Calculated properties

Within DFT (PBEsol), pyrite RuS2 (fixed NiS2 cell) is found to have an average nearest-neighbour interatomic distance of 2.219 Å and a mean Ru-site bond distance (CN = 6) of 2.311 Å. Within DFT (PBEsol), Cu2Au in Fd-3m, no. 227 (fixed MgCu2 cell) is found to have an average nearest-neighbour interatomic distance of 2.595 Å and a mean Au-site bond distance (CN = 16) of 2.910 Å.